Compound; Space group; System; Functional; Remark; Step interaction parameter A (E_int/L = A/w² for step length L and terrace width w) [meV Å]
metallic rhodium; Fm3̄m; [11̄0] step on the (110) surface, 1 ML high, unreconstructed; RPBE on rescaled PBEsol geometries; "not checked against measurements; not converged with the slab's thickness or the k-mesh; not resolved from the numerical error"; 70
iridium; Fm3̄m; [001] step on the (110) surface, 1 ML high, unreconstructed; LDA on rescaled PBEsol geometries; "not checked against measurements; not converged with the slab's thickness or the k-mesh; not resolved from the numerical error"; 368